When WMoS2Te2 in Pm is calculated with PBE+D3(BJ), the computed band gap is 0.00 eV.
We ran LDA+U on the FeSTe (100) surface in No. 31 (thickness t = 7.2 Å) (remark: doubtful) and found that its ionisation energy is 5.22 eV.